Calculated properties

OZn, O-site Te, total spin moment of 0 μB in the +6 charge state and 1 μB in the +5 charge state by DD-r2SCAN (remark: the same atoms are lower as another defect; it has rearranged away from the named sites; one charge is never the lowest (negative U); an unsure charge correction) -> transition level (6+/5+) above E_v 1.55 eV, transition level (6+/5+) below E_c 1.80 eV
diamond cubic Si in Fd-3m, N on Si's site next to S on Si's site, in its lowest form at each charge by HSE06 -> donor level (+/0) above E_v 1.06 eV, linear pressure coefficient of ε(+1/0) − E_VBM -10 meV/GPa, pressure coefficient of E_C − ε(+1/0) -8 meV/GPa
ordered Hf₀.₅Zr₀.₅O₂ in P1̄, Zr-site Rh, ordered phase of the alloy by HSE06 (remark: less sure for a partly filled d or f shell; a charge may not be stable; the host's gap may be too narrow) -> double acceptor level (-/2-) above E_v 4.10 eV, double acceptor level (-/2-) below E_c 1.35 eV, triple acceptor level (2-/3-) above E_v 4.23 eV, triple acceptor level (2-/3-) below E_c 1.22 eV
one extra Ir atom in amorphous SiC:H containing 42% H, most stable site in each amorphous cell, cell-averaged by HSE06 on r2SCAN geometries (remark: not checked against measurements; the glass is a bond-switching model; charge or spin leaves the guest in some cells) -> donor level (+/0) above E_v 1.02 eV, acceptor level (0/-) above E_v 1.75 eV
4H-SiC in P63mc, B on Si's site next to Sc on Si's site, in its lowest form at each charge by r2SCAN (remark: the pair may not be bound; not checked against measurements) -> double acceptor level (-/2-) above E_v 1.18 eV, linear pressure coefficient of ε(-1/-2) − E_VBM 8 meV/GPa, pressure coefficient of E_C − ε(-1/-2) -6 meV/GPa
ordered Ga₀.₅Al₀.₅Sb in P4̄m2, Ga-site As, ordered phase of the alloy by HSE06 (remark: spin-orbit coupling matters here, and is left out) -> donor level (+/0) above E_v 0.51 eV, donor level (+/0) below E_c 0.58 eV
Ge, Sb-vacancy complex, lowest-energy structure taken separately for each charge by HSE06 (remark: the spin is unsure) -> double acceptor level (-/2-) above E_v 0.42 eV, linear pressure coefficient of ε(-1/-2) − E_VBM -2 meV/GPa, pressure coefficient of E_C − ε(-1/-2) 53 meV/GPa
corundum-type Ga₂O₃, interstitial Ar by r2SCAN with HSE06 band edges (remark: the carriers may be the host's own; a lower state may be missing; the host's gap may be too narrow; the carriers probably lie mostly on the host's atoms) -> transition level (2+/0) above E_v 2.38 eV, transition level (2+/0) below E_c 2.26 eV
zinc-blende GaP in F-43m, P on Ga's site, net spin 0 μB at charge 0 and 1 μB at charge -1 by r2SCAN (remark: this method missed its lab check) -> acceptor level (0/-) above E_v 1.60 eV, acceptor level (0/-) below E_c 0.25 eV
CdTe, interstitial Ag by DD-RSH-CAM + a hydrogenic model with r2SCAN's band mass (remark: a lower state may be missing; spin-orbit coupling matters here, and is left out; less sure for a partly filled d or f shell; this method missed its lab check) -> donor level (+/0) above E_v 1.95 eV, donor level (+/0) below E_c 0.01 eV
alpha-Al2O3 in R-3c, Ga on Al's site next to La on Al's site, in its lowest form at each charge by HSE06 (remark: its two charges lie on unlike sites or axes; not checked against measurements) -> transition level (0/2-) above E_v 7.34 eV, linear pressure coefficient of ε(0/-2) − E_VBM 35 meV/GPa, pressure coefficient of E_C − ε(0/-2) 16 meV/GPa
MgZn7Se8 in F-43m, Ni on Mg's site, an ordered alloy by r2SCAN with HSE06 band edges (remark: less sure for a partly filled d or f shell; the host's gap may be too narrow; this method missed its lab check) -> donor level (+/0) above E_v 0.41 eV, donor level (+/0) below E_c 2.09 eV, acceptor level (0/-) above E_v 1.97 eV, acceptor level (0/-) below E_c 0.52 eV
2% biaxially compression-strained free-standing 2H-WS₂ monolayer carrying a single F adatom by rev-vdW-DF2 (remark: such values missed their lab check) -> donor level (+/0) above E_v 0.11 eV, donor level (+/0) below E_c 1.77 eV, (+1/0) charge transition level relative to the vacuum level -5.74 eV, acceptor level (0/-) above E_v 0.78 eV, acceptor level (0/-) below E_c 1.10 eV, (0/-1) charge transition level relative to the vacuum level -5.07 eV
HfSiO4 in I41/amd, Y on Hf's site next to Y on Hf's site, in its lowest form at each charge by DD-r2SCAN (remark: not checked against measurements) -> acceptor level (0/-) above E_v 1.27 eV, linear pressure coefficient of ε(0/-1) − E_VBM -3 meV/GPa, pressure coefficient of E_C − ε(0/-1) 27 meV/GPa
rock-salt PbSe in Fm3̄m, interstitial Mg by HSE06 + a hydrogenic model with r2SCAN's band mass (remark: a lower state may be missing; spin-orbit coupling matters here, and is left out; this method missed its lab check) -> double donor level (2+/+) above E_v 0.72 eV, double donor level (2+/+) below E_c 0.00 eV, donor level (+/0) above E_v 0.72 eV, donor level (+/0) below E_c 0.00 eV
CuAu-ordered GaAlAs2 in P-4m2, Nb on Al's site, an ordered alloy by HSE06 (remark: less sure for a partly filled d or f shell) -> donor level (+/0) above E_v 0.52 eV, donor level (+/0) below E_c 1.33 eV